Computed values

formula; system; theory; shortest Hf-Pd bond length between adsorbate and surface [Å]
Hf(NEtMe)4 adsorbed on bare Pd(111); not dissociated, surface concentration 0.61E14 cm-2; rev-vdW-DF2; 2.81